First-principles data

When a nanosheet of MoReSe₄ (Cm, #8) (number of layers: 1) is calculated with rev-vdW-DF2 (remark: doubtful: the average over energy may be far from the value at the Fermi level itself, and can even change the other way), the density of states N(E) averaged over approximately EF ± 0.2 eV is 0.426 states/eV per atom. We ran HISS on the (101) surface of Cr8Rh (I4/mmm) (5.4 Å film) and found that its density of states N(E) averaged over approximately EF ± 0.2 eV is 0.465 states/eV per atom.